First-principles data

At the AM05 level, the (101) surface of ScGe [I41/amd] (7.6 Å film) shows an electronic DOS in a window of about ±0.2 eV centered on the Fermi energy of 0.643 states/eV per atom.
At the PBEsol+SOC level, the (100) surface of monoclinic FePd6Zn5 [C2/m] (slab thickness = 6.5 Å) shows an electronic DOS in a window of about ±0.2 eV centered on the Fermi energy of 0.516 states/eV per atom, a highest spin moment of any atom of 3.114 μ_B and a largest single-atom μ_orb (magnitude) of 0.028 μ_B.
At the DFT (PBEsol) level, the (11-20) surface of hexagonal ScAuIn [P-6m2] (slab thickness = 4.7 Å) (remark: doubtful) shows an electronic DOS in a window of about ±0.2 eV centered on the Fermi energy of 1.337 states/eV per atom.
According to DFT (PBEsol), the (11-20) surface of rhombohedral LaFe2Si [R3m] (slab thickness = 7.8 Å) has an electronic DOS in a window of about ±0.2 eV centered on the Fermi energy of 0.983 states/eV per atom, a degree of spin polarisation around E_F of -0.88 % and a highest spin moment of any atom of 1.796 μ_B.
According to WC, the (100) surface of monoclinic Ti2CoIn [C2/m] (slab thickness = 12.3 Å) has an electronic DOS in a window of about ±0.2 eV centered on the Fermi energy of 0.865 states/eV per atom.
According to r2SCAN meta-GGA, the (10-10) surface of hexagonal TiCu2Al [P63/mmc] (slab thickness = 3.5 Å) has an electronic DOS in a window of about ±0.2 eV centered on the Fermi energy of 1.040 states/eV per atom.
At the DFT-LDA level, the (001) surface of Cu2InSn [Pmmn] (7.1 Å film) (remark: doubtful) shows an electronic DOS in a window of about ±0.2 eV centered on the Fermi energy of 0.382 states/eV per atom.
According to optPBE-vdW, the (001) surface of orthorhombic YZr5In6 [Immm] (slab thickness = 20.0 Å) has an electronic DOS in a window of about ±0.2 eV centered on the Fermi energy of 0.863 states/eV per atom.
At the DFT (PBEsol) level, the (100) surface of Mg5La2Sc [I4/mmm] (10.0 Å film) (remark: doubtful: the cells may differ in a second way, such as a distortion that only some of them made, so their differences needn't come from the stated change) shows an electronic DOS in a window of about ±0.2 eV centered on the Fermi energy of 0.875 states/eV per atom.
According to DFT (PBEsol), the (110) surface of tetragonal HfIr5Al4 [P4/mmm] (slab thickness = 4.2 Å) has an electronic DOS in a window of about ±0.2 eV centered on the Fermi energy of 0.630 states/eV per atom.
At the HSE06 hybrid DFT level, tetragonal TaRhNiZn [I-4m2] shows an electronic DOS in a window of about ±0.2 eV centered on the Fermi energy of 0.108 states/eV per atom.
According to r2SCAN+SOC, orthorhombic ScIrAl2 [Cmcm] has an electronic DOS in a window of about ±0.2 eV centered on the Fermi energy of 0.514 states/eV per atom.
At the r2SCAN meta-GGA level, the (110) surface of tetragonal Zr6C2N [P42/mnm] (slab thickness = 7.7 Å) shows an electronic DOS in a window of about ±0.2 eV centered on the Fermi energy of 0.825 states/eV per atom.
According to r2SCAN meta-GGA, Ti2Ta2NbRu5 [P4/mmm] has an electronic DOS in a window of about ±0.2 eV centered on the Fermi energy of 0.477 states/eV per atom.
According to DFT (PBEsol), the (110) surface of VRh4Pt4 [I4/mmm] (17.3 Å film) has an electronic DOS in a window of about ±0.2 eV centered on the Fermi energy of 0.946 states/eV per atom.
At the r2SCAN+D3(BJ) level, the (11-20) surface of trigonal Au3Ag2In4 [P3m1] (slab thickness = 9.0 Å) (remark: doubtful) shows an electronic DOS in a window of about ±0.2 eV centered on the Fermi energy of 0.418 states/eV per atom.